{"formula": "aluminum nitride", "case": "tungsten dopant on an aluminum site (WAl), charge 0, spin 3/2, about Cs symmetry, nucleus: Al with 4 N at 1.86 to 1.90 Å, 3.31 Å from the atom with the most spin, mean of 2 alike", "xc": "PBEsol on HSE06 geometries", "remark": "the ground state is unsure; the isotropic part lacks core polarization", "a_iso(²⁷Al) [MHz]": 8.48, "axial part b of the aluminum-27 hyperfine interaction (A∥ = A_iso + 2b) [MHz]": 0.49}